DFT results

- cubic spinel zinc thioaluminate: derived from r2SCAN and from the RPA on formation and cohesion (on r2SCAN's orbitals) excess of the RPA's formation energy over the functional's -0.10 eV per atom
- TiTa2VCr5 in R-3m: derived from r2SCAN and from the RPA on formation and cohesion (on r2SCAN's orbitals) excess of the RPA's formation energy over the functional's -0.15 eV per atom